- (31-43) twin boundary of HCP Re: r2SCAN meta-GGA shortest Re-Re contact 2.48 Å